Calculated properties

- ordered Mg₀.₄Zn₀.₆O (space group I-4m2, no. 119), -0.75% uniaxial deformation along [001]: DFT (PBEsol) (remark: doubtful: the differences between the cells may be largely numerical noise or rounding) reciprocal of the direction-averaged inverse hole effective mass 0.913 m0
- SnSi3O8 (space group P2/m), +1.5% uniaxial strain along [001], other dimensions held: DFT (r2SCAN) reciprocal of the direction-averaged inverse hole effective mass 1.381 m0, E(ε) − E(0) 2.230 meV per atom, uniaxial stress (tension positive) 6.034 GPa
- La2ScTaO7 (space group Cmmm): RPBE reciprocal of the direction-averaged inverse hole effective mass 1.492 m0
- Hf₃Si₃N₈ (space group P-6, no. 174): DFT (PBEsol) (remark: doubtful) reciprocal of the direction-averaged inverse hole effective mass 3.470 m0
- stannic oxide (space group P6₂22, no. 180): WC (remark: doubtful) reciprocal of the direction-averaged inverse hole effective mass 6.625 m0
- BaPbAsI (space group Pmm2, no. 25): TPSS (remark: doubtful: the gap is so narrow that the bands may be inverted) reciprocal of the direction-averaged inverse hole effective mass 0.875 m0
- Li₂NbAsO₆ (space group R3, no. 146), +3% uniaxial deformation along [0001]: DFT (PBE) (remark: doubtful) reciprocal of the direction-averaged inverse hole effective mass 2.283 m0
- GaAl₆As₇ (space group R3m, no. 160): DFT (PBE) reciprocal of the direction-averaged inverse hole effective mass 0.214 m0